Simulation summary

crystal & system & theory & remark & result \\
\hline
defect complex of an O vacancy and 2 N substituted for 2 adjoining O in the vicinity of the a-SiO$_2$–a-InGaZnO$_4$ interface (structural model 2) & 0.5 Å into the a-InGaZnO$_4$ from interface 1 & TASK & one site in one model; a metastable level in HSE06; the glass itself may hold the carrier; the same calculation in HSE06 missed its lab check & transition level above valence band of amorphous InGaZnO4 (+3/+2) 0.22 eV \\
Al on Ga's site with added F near the interface of amorphous Al2O3 on amorphous InGaZnO4 & 0.4 Å into the amorphous InGaZnO4 from interface 1 & hybrid DFT (HSE06) & one site in one model; the glass itself may hold the carrier; includes a wider rearrangement of the stack; this method missed its lab check & transition level above valence band of amorphous InGaZnO4 (+2/-1) 1.72 eV \\
an O vacancy near the interface of amorphous HfO2 on amorphous InGaZnO4 & 0.0 Å into the amorphous HfO2 from interface 1, at a site bonded to 2 Hf + 1 In + 1 Zn & TASK & one site in one model; one charge is only metastable; includes a wider rearrangement of the stack; not converged with the cell's size; a lower structure may be missing; the same calculation in HSE06 missed its lab check & transition level above valence band of amorphous InGaZnO4 (+2/+1) 3.26 eV; transition level above valence band of amorphous InGaZnO4 (+2/0) 2.63 eV \\